DFT results

| formula | symmetry | functional | estimated energy of the trivalent cerium 5d state below the bottom of the conduction band [eV] |
|---|---|---|---|
| GdLuO3 | R-3, rhombohedral | PBEsol, at the ground state's structure | 0.25 |
| Sr3Al2Hf2SiO12 | I41/acd, tetragonal | r2SCAN+U, at the ground state's structure | 0.77 |
| SrLa2Y2Al2SiO12 | I41/acd, tetragonal | r2SCAN+U, at the ground state's structure | 0.24 |
| Y2O2(SO4) | C2/c, monoclinic | PBEsol, at the ground state's structure | 0.64 |